Simulation summary

Compound, Symmetry, Case, Theory, Result, measured
aluminum antimonate, P3121, -, PET-OMAD-S (machine-learned potential), volume per atom 15.5 Å³/atom, -
PbMgCdSn2S5, Amm2, -, r²SCAN, DOS near E_F (about ±0.4 eV) 0.047 states/eV per atom, -
high quartz (silica), -, -, HSE06@PBE, calculated VBM–CBM gap 7.38 eV, SiO2 (phase not stated): band gap 9.0 eV (indirect)
hafnium diselenide, -, "sheet, lattice fixed to that of TiSe2", HSEsol, calculated VBM–CBM gap 0.41 eV, -